Calculated properties

r²SCAN+rVV10 run on SiC2N6H12F6 (space group C2/m) finished: effective electron mass at 6° to the [101̄] direction = 0.92 m_0, electron effective mass along b = 0.95 m_0, me* at 25° from the ab-plane normal = 1.3 m_0
r²SCAN run on LiNdSn (space group P63mc) finished: ħω_p (intraband, unscreened) = 1.64 eV, minimum principal-axis bare plasma energy ħω_p,min = 1.46 eV, lowest plasmon energy = 12.54 eV, opaque-surface solar absorptance α_sol = 54 %, VLT (10 nm film) = 33 %, width of the photon-energy range with hyperbolic dispersion = 0.00 eV
r²SCAN+rVV10 run on TaNbTe4 (space group P-6m2) finished: reflectance at a wavelength of 450 nm = 38 %, reflectance at a wavelength of 550 nm = 36 %, reflectance at a wavelength of 633 nm = 35 %, reflectance at a wavelength of 650 nm = 35 %
r²SCAN run on tetragonal Gd₂Ag (space group I4/mmm), 155Gd Mössbauer spectroscopy finished: isomer shift δ at the Gd site referred to a source embedded in SmPd₃ = 0.17 mm/s, gadolinium nuclear quadrupole coupling e²Qq = 0.47 mm/s, principal EFG component Vzz at the Gd site = 1.07 ×10²¹ V/m², Gd quadrupolar asymmetry parameter ηQ = 0.00